## Ru(NCS)(H<sub>2</sub>O)<sub>5</sub>²⁺ (aq), octahedral, doublet, ligand bound by 1 N; ligand, in any protonation state: thiocyanate
ωB97M-V/SMD//B3LYP-D4 with 12 explicit outer waters results
total charge on the outer waters from IAO population analysis: 0.80 e

## regular Hf-O bond near the interface of monoclinic HfO2(001) on amorphous SiO2, 0.3 Å into the monoclinic HfO2 from interface 1, total charge 0, reaction: Hf-O + H2 → Hf-H + H-O
r2SCAN + harmonic transition-state theory results
remark: one path at one site in one model; only H's modes are counted; no tunnelling; not checked against measurements
forward H/D kinetic isotope effect at 125 °C: 1.4
forward H/D kinetic isotope effect at 400 °C: 1.7
KIE (k<sub>H</sub>/k<sub>D</sub>) of the reverse reaction at 125 °C: 3.6
KIE (k<sub>H</sub>/k<sub>D</sub>) of the reverse reaction at 400 °C: 2.3

## a-HfO<sub>2</sub> (6.7 OH/nm²), reaction Ta(NMe2)5 → Ta(NMe2)4* + NMe2* (with one of the surface's OH pulled off it and onto the Ta, so that the unit has no bond to the surface; Ta(NMe2)5 = pentakis(dimethylamido)tantalum), A = 1.19 nm² per cell
ωB97M-V//r2SCAN+rVV10 results
remark: not checked against measurements; a product has no bond to the surface, and might desorb; one patch of a glass that a learned potential made
energy of the adsorbed products relative to the separated reactants: -0.97 eV

## amorphous In-Zn oxide (In:Zn = 1:3), Zn atom (neighbours O at 1.85, 1.87 and 2.24 Å; nearest metal Zn at 2.67 Å; 2.44 Å from the defect) at an O vacancy (charge +1; the missing O was bonded to 2 In and 2 Zn; nearest metals In at 2.0 Å, Zn at 2.4 Å, In at 2.5 Å, Zn at 2.7 Å and Zn at 2.8 Å)
DFT (r2SCAN) results
remark: a learned potential made the glass; it may ionize in a larger cell; this form is never the stable one in HSE06
local s spin magnetization inside the PAW sphere: 0.011 electrons
on-site p spin magnetisation within the PAW radius: 0.019 electrons
on-site d spin population (PAW sphere): 0.018 electrons

## C49 TiSi2 [Cmcm], r2SCAN structure, axes a < c < b
LAK + Boltzmann transport with a constant mean free path results
remark: the same calculation in r2SCAN missed its lab check; a component's sign depends on the scattering that is assumed; so anisotropic that a polycrystal's value can lie far from the mean
ordinary Hall coefficient R<sub>0</sub> at 295 K in a weak field parallel to a (negative for electron-like carriers): -8.36 ×10⁻¹⁰ m³/C
ordinary Hall coefficient R<sub>0</sub> at 295 K in a weak field parallel to b (negative for electron-like carriers): 0.441 ×10⁻¹⁰ m³/C
ordinary Hall coefficient R<sub>0</sub> in the low-field limit (T = 295 K, H ∥ c, negative for electrons): -2.01 ×10⁻¹⁰ m³/C
295 K ordinary Hall coeff. (low field, avg. over directions, − for electrons, + for holes): -3.31 ×10⁻¹⁰ m³/C

## Al [#225], hydrogen interstitial migration, path: the lowest for long-range travel
RPBE results
migration barrier: 0.18 eV

## Al-substituting Mn at the [001] symmetric tilt Σ5 (310) grain boundary in CsCl-type NiAl, solute coverage of one atom per 0.78 nm²
RPBE results
remark: not checked against measurements
Δ(2γ_int) per solute atom in the Rice-Wang model, solute at its most stable site on either fracture surface (negative = embrittling): -0.12 eV

## bare copper(111), reaction [C4H10O3P]* + HfCl4 → Cl* + [C4H10O3P]HfCl3* at a full inhibitor layer of butylphosphonic acid (bound by BuPO3H2 → PC4H10O3* + ½ H2; 5.4 per nm²), A = 1.48 nm² per cell
r2SCAN+rVV10 results
remark: not checked against measurements; a higher saddle may lie on the way; an inhibitor lifts off the surface, over an unknown barrier; includes a rearrangement of the surface; the top may be a constrained point on the way into the layer
transition-state level, with the zero of energy at the separated reactants: 0.43 eV

## a-In–Ga–Zn–O with cation ratio In:Ga:Zn = 5:1:6, In atom (bonded to 6 O; 3.66 Å from the defect) at an O vacancy holding one H (charge +1; as H on metal; the missing O was bonded to 4 In; nearest metals In at 1.9 Å, In at 2.3 Å, In at 2.3 Å, In at 2.4 Å and In at 3.8 Å)
DFT (r2SCAN) results
remark: not checked against measurements; a learned potential made the glass; without the cell's charged background, about 0.2 eV higher per unit of positive charge; with the core hole its sign may differ
initial-state contribution to the In 1s binding energy shift from the average over In atoms in the defect-free film: -0.22 eV
ΔE<sub>B</sub>(In 1s, initial state) with respect to the same site in the defect-free cell: 0.10 eV

## a-SiO<sub>2</sub> (4.1 OH/nm²), reaction C4H11O3Si* + H* → Si(nBu)(OH)3 at a full inhibitor layer of butyltrihydroxysilane (bound by Si(nBu)(OH)3 + H* → SiC4H11O2* + H2O; 2.8 per nm²), A = 1.45 nm² per cell
transition-state theory on HSE06-D3(BJ)//r2SCAN+rVV10 results
remark: r2SCAN+rVV10 missed its lab check on layers' densities and losses; a higher saddle may lie on the way; one patch of a glass that a learned potential made; the saddle covers only part of the step; the slab has a lower form
log10(r<sub>net</sub> / s⁻¹) per site at 150 °C, competing reactions neglected: -15.1
log10(r<sub>net</sub> / s⁻¹) per site at 250 °C, competing reactions neglected: -8.2
log10(r<sub>net</sub> / s⁻¹) per site at 350 °C, competing reactions neglected: -3.6
log10(r<sub>net</sub> / s⁻¹) per site at 450 °C, competing reactions neglected: -0.3

## amorphous In-Ga-Zn oxide (In:Ga:Zn = 1:1:4), Ga atom (bonded to 4 O and 1 H; to 5 O without the defect; 1.85 Å from the defect) at an O vacancy holding one H (charge -1; as H on metal; the missing O was bonded to 1 In, 1 Ga and 2 Zn; nearest metals Zn at 1.6 Å, In at 1.6 Å, Zn at 2.1 Å, Zn at 2.4 Å and Ga at 2.9 Å)
LAK on r2SCAN geometries results
remark: such values missed their lab check; a learned potential made the glass; it may ionize in a larger cell; metals trap two of the electrons, and in HSE06 such forms are almost never as stable as charge +1
⁷¹Ga NMR quadrupolar coupling parameter C_Q: -18.4 MHz

## S-for-Ni substitution at the fluorite NiSi<sub>2</sub> Σ3 (111)[1-10] STGB, solute coverage of one atom per 0.88 nm²
RPBE results
remark: not checked against measurements
Δ(2γ_int) per solute atom in the Rice-Wang model, solute at its most stable site on either fracture surface (negative = embrittling): -1.07 eV

## amorphous Ga-Zn mixed oxide with a molar Ga-to-Zn ratio of 1:2, Ga atom (neighbours O at 1.78, 1.86 and 1.87 Å; nearest metal Ga at 2.88 Å; 1.71 Å from the defect) with the most spin in its sphere at an O vacancy (charge +1; the missing O was bonded to 2 Ga and 1 Zn; nearest metals Ga at 1.7 Å, Ga at 1.7 Å, Zn at 2.2 Å, Zn at 2.7 Å and Zn at 3.6 Å)
DFT (r2SCAN) results
remark: a learned potential made the glass; this form is never the stable one in HSE06
local s spin magnetization inside the PAW sphere: 0.044 electrons
on-site p spin magnetisation within the PAW radius: 0.080 electrons
on-site d spin population (PAW sphere): 0.013 electrons

## Al-doped ZnO (P63mc, 2.08% of Zn sites substituted, 8.8×10²⁰ cm⁻³), without spin-orbit coupling, periodic arrangement of neutral dopant atoms, undoped bulk r2SCAN cell dimensions
HSE06 on r2SCAN geometries results
remark: this method missed its lab check
Fermi level position above the VBM: 3.451 eV
doping-induced increase in optical bandgap: 1.061 eV
electron optical mass: 0.413 m_0
Drude plasma frequency: 1.72 eV

## a-SiBCN (8 at.% H, Si<sub>28</sub>B<sub>24</sub>N<sub>54</sub>C<sub>8</sub>H<sub>10</sub> supercell), reaction B-N + HF → B-F + H-N of one molecule with one B-N bond, at one 1.45 Å bond picked for a low transition state and for a low product, with the attacked B bonded to 3 N, and the leaving N to 1 H and 2 B at angles of 104° and 118° to the bond
r2SCAN+rVV10 results
remark: the glass is a bond-switching model; this glass's gap and easiest reactions may be those of defects; the attacked bond doesn't fully break
zero-point vibrational energy correction to the reaction energy (isolated molecule and bare glass as reactants): 0.16 eV

## InAs [#186], (10-10) IDB*, image separation of 30 Å
HSE06 on r2SCAN geometries results
remark: not checked against measurements; a shift away from the gap comes only from the repetition
calculated band-gap shrinkage: -0.032 eV
valence band edge shift with respect to the perfect crystal: -0.011 eV
conduction band offset relative to the perfect crystal (positive upward): 0.021 eV